r2SCAN+rVV10 predicts that the reaction O-H* + ZrCp(NMe2)3 → O-Zr(C5H5)(NMe2)2* + HNMe2 (first ligand exchange) on hydroxylated m-HfO2(001) (7.6 bridging OH nm⁻²) (slab model with a 1.06 nm² lateral cell) has a change in zero-point energy on adsorption, before reaction of 0.08 eV and a ZPE correction to the reaction energy, separated reactants → separated products of 0.02 eV.
r2SCAN+rVV10 predicts that the reaction O-H* + SiMe3(NMe2) → O-SiMe3* + HNMe2 (first ligand exchange) on hydroxylated β-Ga2O3 substrate, (010) face, OH site density 5.8 nm^-2 (terminal) and 5.8 nm^-2 (bridging) (slab model with a 1.37 nm² lateral cell) has a change in zero-point energy on adsorption, before reaction of 0.02 eV and a ZPE correction to the reaction energy, separated reactants → separated products of 0.05 eV.
r2SCAN+rVV10 predicts that the etch step (*Ge)2(*GeCl)GeCl + NH3(g) → (*Ge)2(*GeCl)Ge(NH2) + HCl(g) (NH3 replacing Cl) on Ge(100)-(2×1):Cl with one Cl per dimer atom (simulation box with 1.28 nm² in-plane area) has a change in zero-point energy upon adsorption, before reaction of 0.13 eV and a ZPE correction to the reaction energy (separated reactants → separated products) of -0.09 eV.
r2SCAN+rVV10 predicts that the etch step CHF3(g) → CF2 (near the surface, with no covalent bond to it) + F (on 1 Ti) + H (on 1 O) (CHF3 breaking its C-F bond) on bare anatase TiO2(001) surface (periodic surface cell, 1.28 nm² in area) has a ZPVE correction to the adsorption energy before reaction of 0.04 eV and a difference in zero-point vibrational energy between the product and the separated reactants of -0.10 eV.
r2SCAN+rVV10 gives the ligand transfer O* + Hacac → O-H* + acac*, which hands acac to a top Zr atom (originally bonded to 6 O) on bare monoclinic ZrO2(-111) (1.33 nm² cell) a ZPVE correction to the adsorption energy before reaction of 0.01 eV and a difference in zero-point vibrational energy between the product and the separated reactants of 0.00 eV.
r2SCAN+rVV10 gives the reaction SiH4(g) → SiH3* + H* (dissociative adsorption; SiH3 goes to the Al adatom and H to the Al rest atom) at an adatom and the nearest rest atom (bare Al and bare Al) on clean AlN(0001)-(2×2) surface with Al adatoms (simulation box cross-sectional area: 1.00 nm2) a ZPE contribution to the adsorption energy of the intact reactant of 0.04 eV.
r2SCAN+rVV10 predicts that the ligand transfer F* + Zn(CH3)2 → CH3* + ZnF(CH3), which hands CH3 to a top Zn atom (originally bonded to 4 F and 1 O) on fluorinated (10-10)-oriented wurtzite ZnO, fluorine areal density 11.9×10¹⁴ cm⁻² (periodic surface cell, 1.34 nm² in area) (remark: the surface is metastable, as it has a lower form) has a ZPVE correction to the adsorption energy before reaction of 0.02 eV.
r2SCAN+rVV10 gives the reaction Ge2H6(g) + H* → GeH3* + GeH4(g) (exchange with a surface group; the molecule's Ge atom gives one of its own H atoms to the leaving group, and takes the surface's) at a surface Si atom on H-covered Si0.75Ge0.25(001)-2×1, strained to the lattice of Si (−1.0%) (2.36 nm² cell) (remark: one random arrangement of the alloy) a change in zero-point energy on adsorption, before reaction of 0.03 eV and a ZPE correction to the reaction energy, separated reactants → separated products of -0.02 eV.